DFT results

HSE06 ΔSCF on r2SCAN+rVV10 geometries gives a C atom (in C11H20O2; bonded to H and 2 C) of reacted 2,2,6,6-tetramethyl-3,5-heptanedione (enol) (turned into C12H23O2 (with CH3 from the slab, on Si)) on SiO2 (amorphous, Si-CH3 coverage 4.1 nm⁻²) (areal coverage of 0.34 per square nanometer) (remark: not checked against measurements; one small patch, and a learned potential made the glass; other products may be lower) a core-level C 1s binding-energy shift (relative to C bonded to H and 2 C in gaseous Hthd) of -1.23 eV.